Task: estimate the HSE06 + one-dimensional multiphonon theory result for a vanadium substitutional on In in bixbyite indium oxide (space group Ia$\bar{3}$) (on the In site with 6 O neighbours at a mean 2.19 Å, net spin 0 μB at charge +2 and 1 μB at charge +1) (remark: the host also self-traps holes; the repulsion is overstated; such values missed their lab check badly, and real capture can be far faster).
Answer: hole capture cross-section σ$_p$ at room temperature via direct multiphonon emission, defect charge q = +1 before capture 1.6e-22 cm², hole capture cross-section σ$_p$ at 150 K via direct multiphonon emission, defect charge q = +1 before capture 1.8e-24 cm², hole capture cross-section σ$_p$ at 450 K via direct multiphonon emission, defect charge q = +1 before capture 1.6e-21 cm², nonradiative hole capture coefficient at room temperature, direct multiphonon emission, for a centre initially in charge state +1 8.1e-16 cm³/s and activation energy of the hole capture cross section near 300 K for charge state +1 0.16 eV

Q: What does HISS + one-dimensional multiphonon theory with HSE06 coupling give for Fe on Al's site in α-Al2O3 (space group R-3c) (net spin 2 μB at charge +1 and 3 μB at charge 0, in a metastable form at charge 0) (remark: a lower electronic state was found; such values missed their lab check badly, and real capture can be far faster)?
A: The hole capture cross-section σ$_p$ at room temperature via direct multiphonon emission, defect charge q = 0 before capture is 7.1e-18 cm².

Task: estimate the r²SCAN + one-dimensional multiphonon theory with HSE06 coupling result for C on O's site next to interstitial H in monoclinic HfO2 (space group P21/c) (on the O site with 3 Hf neighbours at a mean 2.08 Å, net spin 1 μB at charge +2 and 0 μB at charge +1) (remark: it has rearranged away from the named sites; one charge is never the lowest (negative U); other routes probably dominate; such values missed their lab check badly, and real capture can be far faster).
Answer: σ$_n$(T = 300 K) for direct multiphonon capture of an electron at a defect of charge +2 2.6e-21 cm²

Q: What does HSE06 + one-dimensional multiphonon theory give for a Rh interstitial defect in beta-silicon nitride (net spin 1 μB at charge 0 and 0 μB at charge -1) (remark: the carrier changes its orbital on the way; such values missed their lab check badly, and real capture can be far faster)?
A: The σ$_n$(T = 300 K) for direct multiphonon capture of an electron at a defect of charge 0 is 1.6e-17 cm², the σ$_n$(T = 150 K) for direct multiphonon capture of an electron at a defect of charge 0 is 7.6e-18 cm², the σ$_n$(T = 450 K) for direct multiphonon capture of an electron at a defect of charge 0 is 2.6e-17 cm², the direct multiphonon electron capture coefficient at room temperature for the defect in charge state 0 is 2.1e-10 cm³/s and the activation energy of the electron capture cross-section near 300 K, charge state 0 is 0.03 eV.

Task: estimate the r²SCAN + one-dimensional multiphonon theory with HSE06 coupling result for interstitial Fe in 4H-SiC (space group P63mc) (net spin 3 μB at charge +1 and 2 μB at charge 0, in a metastable form at charge 0) (remark: from an extrapolated curve; other routes probably dominate; such values missed their lab check badly, and real capture can be far faster).
Answer: hole capture cross-section σ$_p$ at room temperature via direct multiphonon emission, defect charge q = 0 before capture 1.4e-21 cm²

Q: What does HSE06 + one-dimensional multiphonon theory give for an O vacancy defect in zircon-type hafnium silicate (net spin 0 μB at charge -2 and 1 μB at charge -3) (remark: the spin is unsure; the repulsion is overstated; such values missed their lab check badly, and real capture can be far faster)?
A: The σ$_n$(T = 300 K) for direct multiphonon capture of an electron at a defect of charge -2 is 3.6e-23 cm², the σ$_n$(T = 450 K) for direct multiphonon capture of an electron at a defect of charge -2 is 3.6e-22 cm², the direct multiphonon electron capture coefficient at room temperature for the defect in charge state -2 is 1.7e-16 cm³/s and the activation energy of the electron capture cross-section near 300 K, charge state -2 is 0.16 eV.

Q: What does HISS + one-dimensional multiphonon theory with HSE06 coupling give for a Si interstitial in zinc-blende Si$_{0.5}$Ge$_{0.5}$ (an ordered alloy, net spin 1 μB at charge +1 and 0 μB at charge 0) (remark: one charge is never the lowest (negative U); one vibration describes it poorly; such values missed their lab check badly, and real capture can be far faster)?
A: The hole capture cross-section σ$_p$ at room temperature via direct multiphonon emission, defect charge q = 0 before capture is 3.4e-14 cm².

Q: What does r²SCAN + one-dimensional multiphonon theory with HSE06 coupling give for a C interstitial defect in wurtzite aluminum nitride (net spin 2 μB at charge 0 and 1 μB at charge -1, in a metastable form at charge 0) (remark: the spin is unsure; depends on where the coupling is taken; such values missed their lab check badly, and real capture can be far faster)?
A: The σ$_n$(T = 300 K) for direct multiphonon capture of an electron at a defect of charge 0 is 3.5e-17 cm².

Q: What does r²SCAN + one-dimensional multiphonon theory with HSE06 coupling give for a Fe substitutional on Ga in IGZO (space group P2/m) (with its cations ordered, net spin 4 μB at charge +1 and 5 μB at charge 0) (remark: other routes probably dominate; depends on where the coupling is taken; such values missed their lab check badly, and real capture can be far faster)?
A: The σ$_n$(T = 300 K) for direct multiphonon capture of an electron at a defect of charge +1 is 2.9e-15 cm².

Task: estimate the HSE06 + one-dimensional multiphonon theory result for a W interstitial defect in silicon-I (net spin 1 μB at charge +1 and 0 μB at charge 0) (remark: from an extrapolated curve; other routes probably dominate; such values missed their lab check badly, and real capture can be far faster).
Answer: hole capture cross-section σ$_p$ at room temperature via direct multiphonon emission, defect charge q = 0 before capture 2.1e-17 cm², hole capture cross-section σ$_p$ at 150 K via direct multiphonon emission, defect charge q = 0 before capture 5.1e-18 cm², hole capture cross-section σ$_p$ at 450 K via direct multiphonon emission, defect charge q = 0 before capture 5.9e-17 cm², nonradiative hole capture coefficient at room temperature, direct multiphonon emission, for a centre initially in charge state 0 3.3e-10 cm³/s and activation energy of the hole capture cross section near 300 K for charge state 0 0.06 eV

Q: What does HISS + one-dimensional multiphonon theory with HSE06 coupling give for Mn on Ga's site next to a vacancy of Ga in wurtzite GaN (space group P63mc) (net spin 1 μB at charge +2 and 2 μB at charge +1) (remark: the spin is unsure; may be a broken-symmetry spin state; such values missed their lab check badly, and real capture can be far faster)?
A: The hole capture cross-section σ$_p$ at room temperature via direct multiphonon emission, defect charge q = +1 before capture is 1.2e-17 cm².

Task: estimate the r²SCAN + one-dimensional multiphonon theory with HSE06 coupling result for a vacancy of O in alpha-quartz SiO2 (space group P3221) (net spin 1 μB at charge +1 and 0 μB at charge 0, in a metastable form at charge +1) (remark: one charge is never the lowest (negative U); from an extrapolated curve; such values missed their lab check badly, and real capture can be far faster).
Answer: hole capture cross-section σ$_p$ at room temperature via direct multiphonon emission, defect charge q = 0 before capture 4.8e-17 cm²